Simulation summary

(110) boundary between ferroelectric domains with polarizations 180° apart in tetragonal BaTiO<sub>3</sub>, -2% in-plane biaxial strain, polar axis out of plane / r²SCAN+rVV10 (remark: not checked against measurements) / domain wall energy density: 25.6 mJ/m² / domain-wall motion barrier per unit wall area: 66.7 mJ/m² / electric field that suppresses the barrier to collective motion of the entire domain wall at 0 K: 5.4 MV/cm / polarisation difference between the two domains separated by the wall: 92.3 μC/cm² / expansion normal to the domain wall: 0 pm / largest Bloch-like polar displacement in the wall: 0.000 Å
the 180° domain wall on (010) in polar orthorhombic (Pca21) HfO2, with the tetragonal pattern reversed and the polar layers shifted by half a cell, strained across the polar axis by 0% along a and -1.5% along b / DFT (PBEsol) (remark: not checked against measurements; a lower form on the path isn't counted) / domain wall energy density: 318 mJ/m² / coherent domain-wall motion barrier per step, with O kept in its cation tetrahedron: 558.2 mJ/m²
180° ferroelectric domain wall lying in the (11-20) plane of wurtzite Al<sub>0.583</sub>Ga<sub>0.417</sub>N, {11-20} inversion domain boundary, 240 sites, one random draw of the alloy disorder / r²SCAN on r²SCAN+rVV10 geometries (remark: not checked against measurements) / domain wall energy density: 327 mJ/m² / mean energy barrier for one-step propagation of a planar domain wall: 327 mJ/m²
180° ferroelectric domain wall lying in the (10-10) plane of wurtzite AlN, m-plane IDB*, -1% basal-plane biaxial strain / DFT (PBEsol) (remark: not checked against measurements) / domain wall energy density: 265.2 mJ/m² / domain-wall motion barrier per unit wall area: 549.3 mJ/m² / polarisation difference between the two domains separated by the wall: 277.3 μC/cm²
180° ferroelectric domain wall lying in the (10-10) plane of wurtzite Zn<sub>0.833</sub>Be<sub>0.167</sub>O, zigzag IDB*, single disorder realization, 216 sites / LDA on r²SCAN+rVV10 geometries (remark: not checked against measurements) / domain wall energy density: 196 mJ/m² / mean energy barrier for one-step propagation of a planar domain wall: 311 mJ/m²
180° ferroelectric domain wall lying in the (31-40) plane of wurtzite MgTe, IDB* with kinks 3.5 u.c. apart, migration step = shift of the existing kinks, +3% biaxial strain ⊥ c / DFT (r2SCAN) (remark: not checked against measurements) / domain wall energy density: 54.5 mJ/m² / domain-wall motion barrier per unit wall area: 32.6 mJ/m² / polarisation difference between the two domains separated by the wall: 79.7 μC/cm²
180° ferroelectric domain wall lying in the (11-20) plane of wurtzite SiC, armchair-type inversion domain boundary, (0001) biaxial strain -4% / DFT (r2SCAN) (remark: not checked against measurements) / domain wall energy density: 635.6 mJ/m² / domain-wall motion barrier per unit wall area: 727.6 mJ/m² / polarisation difference between the two domains separated by the wall: 419.4 μC/cm²
180° ferroelectric domain wall lying in the (11-20) plane of wurtzite GaP, armchair-type inversion domain boundary, (0001) biaxial strain -3% / LDA on r²SCAN+rVV10 geometries (remark: not checked against measurements) / domain wall energy density: 366.9 mJ/m² / domain-wall motion barrier per unit wall area: 349.0 mJ/m²
(010)-oriented 180° domain boundary in polar orthorhombic Hf<sub>0.5</sub>Zr<sub>0.5</sub>O<sub>2</sub>, space group Pca2_1, with the tetragonal pattern reversed and the polar layers in register, which is locally Pbca, cations ordered in planes that alternate along c, at -1% biaxial strain across the polar axis / DFT (PBEsol) (remark: not checked against measurements) / domain wall energy density: -41.8 mJ/m² / coherent domain-wall motion barrier per step, with O kept in its cation tetrahedron: 454.8 mJ/m² / ΔP across the wall (O staying in its cation tetrahedron): 115.0 μC/cm²
(010)-oriented 180° domain boundary in polar orthorhombic Hf<sub>0.857</sub>La<sub>0.071</sub>Ta<sub>0.071</sub>O<sub>2</sub>, space group Pca2_1, Pbca-type wall with reversal of the tetragonal pattern, polar layer facing polar layer, one random supercell of 168 sites / PBEsol on r²SCAN+rVV10 geometries (remark: not checked against measurements) / domain wall energy density: -44 mJ/m² / mean barrier for the wall to move one step, held flat (with oxygen crossing the cation plane): 278 mJ/m²
180° ferroelectric domain wall lying in the (10-10) plane of wurtzite Zn<sub>0.750</sub>Be<sub>0.250</sub>O, zigzag IDB*, single disorder realization, 216 sites / r²SCAN on r²SCAN+rVV10 geometries (remark: not checked against measurements) / domain wall energy density: 162 mJ/m² / mean energy barrier for one-step propagation of a planar domain wall: 270 mJ/m²
the 180° domain wall on (10-10) in wurtzite Ga0.870Sc0.130N, the zigzag inversion boundary IDB*, one random arrangement of 216 sites / r²SCAN+rVV10 (remark: not checked against measurements) / domain wall energy density: 277 mJ/m² / mean energy barrier for one-step propagation of a planar domain wall: 502 mJ/m²
(010)-oriented 180° domain boundary in polar orthorhombic ZrO<sub>2</sub>, space group Pca2_1, with the tetragonal pattern reversed and the polar layers in register, which is locally Pbca, strained across the polar axis by -1.5% along a and 0% along b / HSE06 on r²SCAN+rVV10 geometries (remark: not checked against measurements) / domain wall energy density: -16.7 mJ/m² / coherent domain-wall motion barrier per step, with O kept in its cation tetrahedron: 393.9 mJ/m²
180° ferroelectric domain wall lying in the (10-10) plane of wurtzite MgSe, m-plane IDB*, -3% basal-plane biaxial strain / r²SCAN+rVV10 (remark: not checked against measurements) / domain wall energy density: 106 mJ/m² / domain-wall motion barrier per unit wall area: 245.9 mJ/m² / electric field that suppresses the barrier to collective motion of the entire domain wall at 0 K: 27 MV/cm / polarisation difference between the two domains separated by the wall: 112.4 μC/cm²
180° ferroelectric domain wall lying in the (10-10) plane of wurtzite Al<sub>0.750</sub>Y<sub>0.250</sub>N, zigzag IDB*, single disorder realization, 216 sites / r²SCAN+rVV10 (remark: not checked against measurements) / domain wall energy density: 113 mJ/m² / mean energy barrier for one-step propagation of a planar domain wall: 413 mJ/m²
180° ferroelectric domain wall lying in the (11-20) plane of wurtzite Al<sub>0.875</sub>B<sub>0.125</sub>N, {11-20} inversion domain boundary, 240 sites, one random draw of the alloy disorder / PBEsol on r²SCAN+rVV10 geometries (remark: not checked against measurements) / domain wall energy density: 309 mJ/m² / mean energy barrier for one-step propagation of a planar domain wall: 253 mJ/m²